DFT results

Calculations on Zr4Sn2CN (space group Pmma) with r2SCAN yield a density of 7.39 g/cm³, an energy above competing phases of 14 meV/atom, a cohesive energy of 6.26 eV/atom and a states at Fermi level of 0.39 per eV per atom. With r2SCAN, we obtain for P in an interstitial position in orthorhombic perovskite SrNbO3 a binding energy of one added P atom of -2.49 eV, a volume that one added P atom takes up of 9.1 Å³ and a change of the cell's net moment with one P atom added of 0.89 μB. Calculations on MgMn4O8 (space group No. 44) with HSE06 yield a formation energy of -1.90 eV/atom. With r2SCAN, we obtain for potassium pentafluoroaluminate (K2AlF5) (space group No. 123) a magnetic moment of 0.00 μB/atom. Calculations on NiTe7Se8O32 (space group No. 1) with r2SCAN yield a volume of 15.3 Å³/atom. With r2SCAN, we obtain for γ-erbium disilicate a density of 6.03 g/cm³ and an energy above competing phases of -24 meV/atom. Experiment gives it a density of 5.98 g/cm³ (X-ray density). With r2SCAN, we obtain for LiBeP (space group No. 129) a shear modulus of 46 GPa and a Young's modulus of 112 GPa. Calculations on CuTaO3 (space group C2/m) with an optimally tuned hybrid (PBE-based, with a spin-orbit correction) yield a calculated excess of the least direct gap over the band gap, by the optimally tuned hybrid of 0.04 eV. With r2SCAN, we obtain for a (100)-oriented L12 Fe3Ga surface a surface energy of 2.22 J/m2. With PBEsol, we obtain for SrNb4O6 (space group No. 123) a volume of 12.6 Å³/atom. With r2SCAN, we obtain for HfCoGe2 (space group No. 129) a largest atomic moment of 0.90 μB, a magnetisation of 0.00 T, a size of the spin polarisation at Fermi level of 0.00 % and a lead of parallel spins over the best other order of -11 meV per magnetic atom. With r2SCAN, we obtain for the (110) surface of La3Ru8B6 (space group Fmmm) a surface energy of 2.01 J/m2. Calculations on Ca3Sn (space group No. 221) with r2SCAN yield a formation energy of -0.52 eV/atom. Calculations on a (110)-oriented SrGeSe2 surface (space group No. 26) with r2SCAN yield an ionization potential of 4.25 eV. With r2SCAN, we obtain for a (011)-oriented K2AgVS4 surface (space group No. 70) a surface energy of 0.17 J/m2. With r2SCAN+U, we obtain for Bi2CoTcO6 (space group No. 15) a shear modulus of 54 GPa and a Young's modulus of 140 GPa.